Computed values

DFT-r2SCAN predicts that NH4Sb4F13 (space group I-4) has a density-of-states mass of conduction electrons of 3.1 m0, an effective density of states for electrons at T = 300 K of 1.4e+20 cm⁻³, an energy offset of the second conduction band from the first of 0.40 eV, an effective mass of holes of 6.5 m0, a valence-band density-of-states effective mass of 7.0 m0 and an effective density of states for holes at T = 300 K of 4.6e+20 cm⁻³.

DFT-r2SCAN gives Sc2Y7La (space group Immm) a V/N of 32.2 Å3/atom.

DFT-r2SCAN gives SnAlCa2 (space group P21/m) an average Bader volume of Ca of 16.4 Å^3, an average Bader volume of Al of 35.3 Å^3 and an average Bader volume of Sn of 49.3 Å^3.

DFT-r2SCAN predicts that the 121Sb Mössbauer spectrum of Co2LaSbAs (space group P4/nmm) has a Sb isomer shift δ (vs. InSb) of 2.18 mm/s, a signed quadrupole coupling constant (QCC) of Sb of -0.99 mm/s, a V_zz(Sb) of 2.25 ×10²¹ V/m² and an asymmetry parameter η of the Sb EFG tensor of 0.38.

DFT-r2SCAN gives ZrKS2F (space group P21/m) a r²SCAN energy gap without spin-orbit interaction of 2.04 eV.

r²SCAN+rVV10 gives SnHg3Te2Cl6 (space group C2/m) an electron effective mass of 0.36 m0.

DFT-r2SCAN predicts that IrScY (space group P-62m) has an abs. cross section per particle volume (small sphere in water, 400–700 nm) of 14 μm²/μm³ and an abs. cross section per particle volume (small sphere in water, 700–1350 nm) of 5.8 μm²/μm³.

r²SCAN + SOC predicts that Ac2HgO4 (space group C2/m) has a valence-band spin splitting Δ_v of 0.00 meV, a valence-band spin-splitting coefficient α of 0.00 eV Å, a SOC-induced conduction-band spin splitting of 0.00 meV and a spin-splitting strength α in the conduction band of 0.00 eV Å.

DFT-r2SCAN gives Al4ZnBa2Si3 (space group P-4m2) an abs. cross section per particle volume (small sphere in water, 400–700 nm) of 13 μm²/μm³ and an abs. cross section per particle volume (small sphere in water, 700–1350 nm) of 4.5 μm²/μm³.

r²SCAN+U gives VCaO3 (space group P-1) a linear pressure coefficient of E_g of -21.3 meV/GPa, a calculated change in band gap per unit volumetric strain of 2.85 eV, a calculated logarithmic volume derivative of the minimum direct bandgap of 2.79 eV, a normalized volume derivative of the magnetic moment, (V/M)(dM/dV) of 0.32 and an inverse volume compressibility of 134 GPa.

r²SCAN+U gives MnCoMg30O32 (space group P4/mmm) an electron effective mass along the c axis of 46 m0.

DFT-r2SCAN predicts that Al2Th3 (space group P4/mbm) has a V_zz(Al) of 1.79 ×10²¹ V/m², an asymmetry parameter η of the Al EFG tensor of 0.06, a modulus of the aluminum nuclear quadrupole coupling e²Qq/h of 6.35 MHz and a maximum aluminum nuclear quadrupole resonance (NQR) frequency of 1.90 MHz.

DFT-r2SCAN gives Y3Cu5 (space group Cmcm) an orbital-resolved DOS at E_F for Y 4d (eV⁻¹ per Y atom) of 1.01 and an orbital-resolved DOS at E_F for Cu 3d (eV⁻¹ per Cu atom) of 0.073.

DFT-HSE06 gives PtAgNa2O4 (space group P2/m) a calculated band-gap energy of 1.70 eV.

DFT-r2SCAN predicts that Pd3NiTi2HfAs4 (space group Pm) has an electronic density of states at the Fermi level N(E_F) of 0.14 per eV per atom.

DFT-r2SCAN predicts that Sc2RhCuAl4 (space group Amm2) has a bulk resistivity times mean free path along the axis where the product is largest of 31.7 ×10⁻¹⁶ Ω m².